Calculated properties

HSE06@PBE gives the (010) surface of AgBi2S3Cl (P21/m) (7.9 Å film) an E_vac − E_VBM of 5.92 eV. SevenNet-l3i5 (machine-learned potential) gives trigonal Al2SiGeO6 (P31m) an E_form of -2.47 eV/atom. DFT-PBEsol gives Sb substituting for Te (4-fold site) in Tl2SnTe5 (Fmmm) (1 in 20) (remark: doubtful) a M_tot per cell of 0.361 μ_B and a largest local spin magnetic moment μ_spin of 0.071 μ_B. DFT-PBEsol predicts that trigonal ZrHfC(11-20) (P3m1) (4.9 Å thick layer) has an E_vac − EF of 3.33 eV. r2SCAN-L gives gallium incorporated on the aluminum sublattice in rhombohedral Al2Mo5Ti (R-3m) (sublattice concentration 1/8) a density of states N(E) averaged over approximately EF ± 0.4 eV of 1.131 states/eV per atom. DFT-PBEsol gives a neutral oxygen vacancy defect in trigonal Pd2MnO6 (P-31m) (cell size N_atoms = 27) a theoretical maximum bandgap in the neighbourhood of the Fermi energy of 0.307 eV and a theoretical E_LUMO − E_HOMO of 0.307 eV. mBEEF predicts that trigonal Al3GaN3As (P3m1) has a density of states N(E) averaged over approximately EF ± 0.4 eV of 0.082 states/eV per atom. DFT-HSE06 predicts that As substituting for Sn in antiperovskite Ca3SnO (Pm-3m) (1 in 8) has a theoretical maximum bandgap in the neighbourhood of the Fermi energy of 0.218 eV and a largest local spin magnetic moment μ_spin of 0.015 μ_B. PET-OMat-S+D3(BJ) (machine-learned potential) predicts that Hg2ZnCd3S2Se4 (P1) has a transverse wave speed cT in a polycrystalline solid of 1.624 km s⁻¹ and a Debye temperature from elastic wave velocities of 182.3 K. DFT-HSE06 predicts that a neutral Sc-on-Mg antisite (site 1 of 3) in CaMg5Sc4 (P4/mmm) (40-atom cell) has a density of states N(E) averaged over approximately EF ± 0.4 eV of 0.783 states/eV per atom. optB86b-vdW gives gallium incorporated on the boron sublattice (next to 5 B and 1 C) in boron carbide (B13C2) (sublattice concentration 1/52) a density of states N(E) averaged over approximately EF ± 0.4 eV of 0.181 states/eV per atom. DFT-HSE06 predicts that monoclinic Zn6Ir3Mg2 (C2/m) (remark: doubtful: it includes the strain energy of another functional's geometry) has an E_form of -0.29 eV/atom. TASK predicts that gallium incorporated on the tin sublattice in tetragonal Sn2Ni4Ca (I4/mcm) (sublattice concentration 1/8) has a density of states N(E) averaged over approximately EF ± 0.4 eV of 0.601 states/eV per atom. r2SCAN+D3(BJ) predicts that tetragonal Ir4In2CaGe4(1 0 0) (I-42m) (10.3 Å thick layer) has a density of states N(E) averaged over approximately EF ± 0.2 eV of 0.426 states/eV per atom. DFT-r2SCAN predicts that the (001) surface of AgCuAu2Sn2 (Immm) (6.8 Å film) has an avg. NN distance rNN of 2.827 Å, a z_max − z_min of the slab's atomic positions of 4.292 Å and a shortest interatomic distance of 2.757 Å. DFT-PBEsol predicts that Zr2TaSi2 (P4/mbm) has an E_form of -0.90 eV/atom.